Computed values

r2SCAN+rVV10 gives one Pb atom on a substrate-free GaSe single layer with an isolated Se vacancy in the uppermost Se plane (where it lands from below) a Bader partial charge of lead of 0.59 e, a site-projected moment of Pb (Hirshfeld scheme) of 0.76 μ_B, a total magnetic moment of 0.0 μ_B and a shortest Pb–Se interatomic distance of 2.86 Å. r2SCAN+rVV10 predicts that single Pb atom on freestanding 1H-WSe2 monolayer with two adjacent Se vacancies in the top Se layer (where it lands from above) has a Bader partial charge of lead of 0.39 e, a site-projected moment of Pb (Hirshfeld scheme) of 0.00 μ_B, a total magnetic moment of 0.0 μ_B and a shortest Pb–W interatomic distance of 3.00 Å.